Simulation summary

1. 4H-carborundum, vacant silicon site paired with oxygen at the carbon position (Va_{Si}–O_{C}), 4H polytype, charge -1, spin 1/2, on the hexagonal site of C and the quasi-cubic site of Si, about C1 symmetry, nucleus: Si with 4 C at 1.83 to 1.90 Å, 1.83 Å from the atom with the most spin: DD-PBE0 on HSE06 geometries net spin on the atom (in its Voronoi cell) 0.010 electrons
2. TS2 (aqueous Ga–N cleavage by HF₂⁻, Ga(OH)₂(H₂O)-NHGa(OH)₂(H₂O) cluster model of GaN), 3 further explicit waters, etchant at 1 mol/L, a path on which the metal first binds the new group; at this point: Ga-F forms and 2 H transfers: ωB97M-V/SMD//B3LYP-D4 Ga-N Wiberg bond order (bond to the leaving group) 0.54, intrinsic atomic orbital charge on the central Ga 1.35 e, intrinsic atomic orbital charge on the leaving N -0.95 e, Ga-F Wiberg bond order (forming bond) 0.14
3. gas-phase reaction SiH3(OiPr) → SiH3 + OiPr: a collision-limit estimate on ωB97M-V//PBE0-D3(BJ) (remark: not checked against measurements) log10 of an upper bound on the high-pressure rate constant in s⁻¹ (200 °C) -33.0, log10 of an upper bound on the high-pressure rate constant in s⁻¹ (300 °C) -24.0, log10 of an upper bound on the high-pressure rate constant in s⁻¹ (400 °C) -17.7
4. CCHC(C)O* → CCHCC* + O* on Ru(101̄1): rev-vdW-DF2 (remark: not checked against measurements) reaction energy (each species adsorbed separately) -0.50 eV
5. the reaction HCOOH* → COOH* + H* on Rh(211): r2SCAN+rVV10//rev-vdW-DF2 (remark: the same calculation in rev-vdW-DF2 missed its lab check; the slab's lower magnetic state isn't used) activation barrier from the adsorbed reactant 0.08 eV, energy of the transition state relative to the gas-phase reactant -1.11 eV
6. a-InGaZnO₄ (cooling rate 3 K/ps), In atom (bonded to 5 O at 2.02 to 2.21 Å), non-defective cell, melt-quench realization 4: HSE06 on r2SCAN geometries (remark: such values missed their lab check, which had only other elements; a learned potential made the glass) quadrupole coupling C_Q of ¹¹⁵In -281 MHz
7. gaseous MoCp2Br2, name: dibromobis(cyclopentadienyl)molybdenum: binary-encounter-Bethe (BEB) theory on Hartree-Fock orbitals with an ωB97M-V threshold (remark: not checked against measurements; Hartree-Fock's electronic state may differ from DFT's) total electron-impact ionization cross section at 8 eV 0.313 Å², total electron-impact ionization cross section at 10 eV 1.59 Å², total electron-impact ionization cross section at 12 eV 4.07 Å², total electron-impact ionization cross section at 15 eV 8.57 Å², total electron-impact ionization cross section at 20 eV 15.7 Å², total electron-impact ionization cross section at 30 eV 25.7 Å²
8. bare W(110) surface, reaction Ru(EtCp)2 → C14H17Ru* + H* (by C-H scission; Ru(EtCp)2 = bis(ethylcyclopentadienyl)ruthenium) at a full inhibitor layer of bis(dimethylamino)dimethylsilane (bound by SiMe2(NMe2)2 → SiC4H12N* + C2H6N*; 1.3 per nm²), A = 1.48 nm² per cell: optB88-vdW//r2SCAN+rVV10 (remark: not checked against measurements; an unconfirmed saddle; the inhibitors move aside, over an unknown barrier) transition-state energy (relative to the separated reactants) 0.71 eV, activation barrier (from the adsorbed state) 1.62 eV, shift of the transition-state energy by the inhibitor (inhibited less uninhibited surface, each at its best site) 3.83 eV
9. MnP-type nickel monosilicide (Pnma), diffusion of nickel-site zinc via nickel vacancies, path: the lowest for long-range travel along one line: PBEsol (remark: a rival form or path lies close; not checked against measurements) migration barrier at a hydrostatic volume change of -1.5% 2.690 eV, migration barrier at a hydrostatic volume change of +1.5% 2.355 eV, migration barrier at -2% biaxial strain in the (001) plane 2.278 eV, migration barrier at +2% biaxial strain in the (001) plane 2.638 eV, migration barrier at -1% strain under uniaxial stress along [100] 2.577 eV, migration barrier at +1% strain under uniaxial stress along [100] 2.449 eV
10. unmodified (1̄11) face of monoclinic-phase HfO₂, ligand transfer O* + CCl4 → O-CCl3* + Cl*, which hands Cl to a top Hf atom (originally bonded to 6 O), surface area of 1.31 nm² per cell: r2SCAN+rVV10 zero-point correction to the adsorption energy before reaction 0.03 eV
11. Ti adatom on free-standing graphene with a divacancy, at the energy maximum along the penetration reaction coordinate: r2SCAN+rVV10 distance from the sheet's mid-plane 0.12 Å, Bader charge of Ti 1.94 e, Hirshfeld moment of Ti 0.00 μB, net spin moment 0 μB, shortest Ti-C distance 1.92 Å, deformation energy of the sheet 3.31 eV
12. thermal ALD of Ni2Si on Ni-terminated δ-Ni2Si(100) (axes b < a < c) from Ni(EtCp)2, then Si2H6, doses: 10 Pa for 2 s then 100 Pa for 10 s, with 5 s purges: a mean-field microkinetic model on optB88-vdW//rev-vdW-DF2 (worse than guessing on published processes) (remark: this model missed its lab check; growth from the precursor alone may be false; the model has no sink for the precursor's carbon, so any that stays limits growth; saturation is unsure, as dense layers rebuild the surface; unlimited, CVD-like growth from an endless supply of gas, off the film's composition, with solid C favoured) net Ni growth per cycle (200 °C) 0.19 atoms/nm², net Si growth per cycle (200 °C) 0.39 atoms/nm², net Ni growth per cycle (300 °C) 4.0 atoms/nm², net Si growth per cycle (300 °C) 8.0 atoms/nm², net Ni growth per cycle (400 °C) 51 atoms/nm², net Si growth per cycle (400 °C) 100 atoms/nm²
13. amorphous In-Ga-Zn oxide (In:Ga:Zn = 4:2:3), O atom (neighbours Zn at 1.95 Å (which has 5 O), In at 2.14 Å (5 O), In at 2.26 Å (5 O), In at 2.28 Å (5 O)), defect-free, quenched sample 3, 1 eV broadening, energy scale calibrated to ZnO's measured peak: r2SCAN with half a core hole (remark: not checked against measurements; a learned potential made the glass) peak cross-section of the O K-edge absorption (1st of 4 peaks) 1.16 Mb, peak cross-section of the O K-edge absorption (2nd of 4 peaks) 1.01 Mb, peak cross-section of the O K-edge absorption (3rd of 4 peaks) 0.58 Mb, peak cross-section of the O K-edge absorption (4th of 4 peaks) 0.45 Mb
14. W_3 on H-terminated Si(100)-(2×1), one H per dimer atom, lowest-energy configuration found, surface reaction allowed: PBEsol (remark: the same calculation in r2SCAN+rVV10 missed its lab check; an atom lies within the surface; it reacts with the surface, and a lower structure may well be missing) energy per atom relative to the bulk metal 2.29 eV, binding energy per atom against free atoms (positive if bound) 6.85 eV
15. La3Sn5 (Cmcm), r2SCAN structure, axes b < a < c: LAK ballistic conductance per area (across the (001) plane) 0.310 ×10¹⁵ S/m², ballistic conductance per area (across the (100) plane) 0.257 ×10¹⁵ S/m², ballistic conductance per area (across the (010) plane) 0.244 ×10¹⁵ S/m², ballistic conductance per area (across the (110) plane) 0.250 ×10¹⁵ S/m², ballistic conductance per area (across the (101) plane) 0.292 ×10¹⁵ S/m², ballistic conductance per area (across the (011) plane) 0.278 ×10¹⁵ S/m²
16. reaction Rh(CH3CH(CH2)CH3)F3* → Rh(CH3CH(CH2)CH3)F2* + F* on Al/Rh-terminated RhAl(110): RPBE//rev-vdW-DF2 (remark: this method puts whole depositions too far uphill) reaction energy (each species adsorbed separately) -0.42 eV